Task: estimate the r2SCAN meta-GGA result for La₂MgInN (P4/mmm).
Answer: In 5p PDOS per atom integrated over occupied states 2.5, normalized first moment of the occupied In 5p projected density of states about EF -1.13 eV, N 2p PDOS per atom integrated over occupied states 4.2 and normalized first moment of the occupied N 2p projected density of states about EF -3.11 eV

Task: estimate the r2SCAN meta-GGA result for CaScCo4 (F-43m).
Answer: Sc 3d PDOS per atom integrated over occupied states 2.0, normalized first moment of the occupied Sc 3d projected density of states about EF -2.04 eV, Co 3d PDOS per atom integrated over occupied states 7.8 and normalized first moment of the occupied Co 3d projected density of states about EF -2.52 eV

Task: estimate the r2SCAN+rVV10 result for BaLaAgS₃ (Pnma).
Answer: Ag 4d PDOS per atom integrated over occupied states 9.8, centre of gravity of the occupied Ag 4d states with respect to the top of the valence band -3.54 eV, Ba 5p PDOS per atom integrated over occupied states 6.0, centre of gravity of the occupied Ba 5p states with respect to the top of the valence band -12.26 eV, La 5d PDOS per atom integrated over occupied states 1.9 and La 4f PDOS per atom integrated over occupied states 0.2

Task: estimate the r2SCAN meta-GGA result for Au₂ZnIn (P4mm).
Answer: Au 5d PDOS per atom integrated over occupied states 9.7, normalized first moment of the occupied Au 5d projected density of states about EF -4.84 eV, Zn 3d PDOS per atom integrated over occupied states 10, normalized first moment of the occupied Zn 3d projected density of states about EF -7.55 eV, In 5s PDOS per atom integrated over occupied states 1.4 and normalized first moment of the occupied In 5s projected density of states about EF -5.82 eV

Q: What does r2SCAN meta-GGA give for Ba₂AcPaN₄ (P2/m)?
A: The Ba 5p PDOS per atom integrated over occupied states is 5.9, the normalized first moment of the occupied Ba 5p projected density of states about EF is -13.10 eV, the Ac 6d PDOS per atom integrated over occupied states is 1.5, the normalized first moment of the occupied Ac 6d projected density of states about EF is -2.01 eV, the Ac 5f PDOS per atom integrated over occupied states is 0.5 and the normalized first moment of the occupied Ac 5f projected density of states about EF is -2.22 eV.

Q: What does r2SCAN+U give for CaLaFeCrO₆ (Pc)?
A: The Cr 3d PDOS per atom integrated over occupied states is 3.9, the centre of gravity of the occupied Cr 3d states with respect to the top of the valence band is -3.03 eV, the O 2p PDOS per atom integrated over occupied states is 5.0 and the centre of gravity of the occupied O 2p states with respect to the top of the valence band is -2.67 eV.

Task: estimate the r2SCAN meta-GGA result for AgCd2GaS4 (Pmn21).
Answer: Ag 4d PDOS per atom integrated over occupied states 9.9, centre of gravity of the occupied Ag 4d states with respect to the top of the valence band -2.51 eV, Cd 4d PDOS per atom integrated over occupied states 10, centre of gravity of the occupied Cd 4d states with respect to the top of the valence band -7.91 eV, Ga 4s PDOS per atom integrated over occupied states 0.9 and centre of gravity of the occupied Ga 4s states with respect to the top of the valence band -8.08 eV

Q: What does r2SCAN+rVV10 give for KTl₂InCl₆ (R3̄)?
A: The K 3p PDOS per atom integrated over occupied states is 6.0, the centre of gravity of the occupied K 3p states with respect to the top of the valence band is -11.56 eV, the Tl 6s PDOS per atom integrated over occupied states is 1.9, the centre of gravity of the occupied Tl 6s states with respect to the top of the valence band is -2.75 eV, the Tl 6p PDOS per atom integrated over occupied states is 0.7 and the In 5s PDOS per atom integrated over occupied states is 0.8.